{"compound": "Cs4Rb2ZnFeO5", "space_group": "Cm, #8", "method": "HSE06", "max. abs. magnetic moment per Fe atom (within atomic spheres) [μ_B]": 3.27, "max. abs. magnetic moment per O atom (within atomic spheres) [μ_B]": 0.14}
{"compound": "Ca2GdTaO6", "space_group": "Pc, #7", "method": "r2SCAN", "unsigned on-site spin magnetic moment (Gd, w/ SOC) [μ_B]": 6.82, "total spin magnetic moment with spin-orbit coupling [μB per formula unit]": 6.97}
{"compound": "Sc3IrGaAl2Ge2", "space_group": "Amm2, #38", "method": "r2SCAN", "Vzz(Ga) [×10²¹ V/m²]": -8.04, "EFG asymmetry parameter η at the Ga site": 0.52, "absolute value of the nuclear quadrupole coupling constant of gallium [MHz]": 33.2, "highest pure quadrupole resonance frequency of gallium [MHz]": 17.4, "Vzz(Al) [×10²¹ V/m²]": -3.04, "EFG asymmetry parameter η at the Al site": 0.55}
{"compound": "SrCu6As4", "space_group": "I4/mmm, #139", "method": "r2SCAN", "⟨V_Bader⟩(Sr) [Å³]": 17.6, "⟨V_Bader⟩(Cu) [Å³]": 13.6, "⟨V_Bader⟩(As) [Å³]": 21.1}
{"compound": "Fe2RhPt8", "space_group": "C2/m, #12", "method": "r2SCAN", "site-projected magnetic moment of Fe [μ_B]": 3.47, "site-projected magnetic moment of Rh [μ_B]": 0.74}
{"compound": "AlH5C6OCl2", "space_group": "P-1, #2", "method": "r2SCAN+rVV10", "me* at 20° from a [m₀]": 1.1, "electron effective mass along [1−11] [m₀]": 2.2, "electron mass 25° off the [111] direction [m₀]": 7.8}
{"compound": "Rb5InPb8", "space_group": "R-3m, #166", "method": "r2SCAN", "ΔEf [eV per atom]": -0.32}
{"compound": "Mg2SnBr6", "space_group": "P-31m, #162", "method": "r2SCAN+rVV10 shifted to the HSE06 gap", "long-wavelength index of refraction": 2.02, "high-frequency dielectric constant ε∞": 4.09, "refractive index n (λ = 589 nm)": 2.10, "optical birefringence (λ → ∞)": 0.075, "589 nm birefringence": 0.082, "Abbe number Vd": 17}